Calculated properties

## V2O5 model cluster VO(OH)2-OVO(OH)2 at the third transition state of its vanadium–oxygen bond cleavage by HF in aqueous medium, 3 further explicit waters, etchant at 1 mol/L, a path on which the metal first binds the new group; at this point: V-O breaks
B3LYP-D4/C-PCM results
length of the V–O bond to the leaving group: 2.563 Å
imaginary frequency (absolute value): 70 cm⁻¹